DFT results

| compound | symmetry | system | method | result |
|---|---|---|---|---|
| Li₂NaS₃Sc | P3m1, No. 156 | - | DFT (r2SCAN) | formation energy from the elements -1.69 eV/atom |
| CaF₄Hg | P4/mmm, No. 123 | - | hybrid DFT (HSE06) | calculated Eg^dir 4.46 eV |
| Lu5Ni2Sb | I4/mcm | - | DFT (r2SCAN) | ρ_calc 10.34 g/cc; cohesive energy 4.75 eV/atom; Fermi-level density of states 0.76 per eV per atom |
| F₄MnSn | I4₁md, No. 109 | - | PBE+U | maximum magnetic moment on an individual atom 4.29 μB; volume magnetization μ0M 0.00 T; ferromagnetic stabilization energy relative to the lowest competing magnetic order -6 meV per magnetic atom |
| Eu4Ti3O10 | I4/mmm | - | DFT (r2SCAN) | ρ_calc 7.15 g/cc; energy above the lowest-energy combination of other phases 5 meV per atom; cohesive energy 6.43 eV/atom; Fermi-level density of states 0.40 per eV per atom |
| CsCuK₄Sb₂ | R3̄m, No. 166 | spin polarization neglected | r²SCAN+rVV10 | ρ_calc 3.41 g/cc; cohesive energy 2.27 eV/atom |
| AlLiNa₄O₄ | C2/c, No. 15 | - | DFT (PBE) | ρ_calc 2.42 g/cc; energy above the lowest-energy combination of other phases 53 meV per atom; cohesive energy 4.02 eV/atom |
| F₆GaTl | R3̄, No. 148 | - | DFT (r2SCAN) | formation energy from the elements -2.44 eV/atom |
| CoO₄Pt | P2₁/c, No. 14 | - | DFT (r2SCAN) | net spin moment 0.16 Bohr magnetons per atom |
| CsPtRb | P6₃/mmc, No. 194 | - | DFT (PBE) | ρ_calc 6.00 g/cc; cohesive energy 2.30 eV/atom |
| Cs₂F₆Pb | Fm3̄m, No. 225 | - | r²SCAN+rVV10 | net spin moment 0.00 Bohr magnetons per atom |
| AgAuBr₄ | C2/c, No. 15 | - | rev-vdW-DF2 | formation energy from the elements -0.22 eV/atom |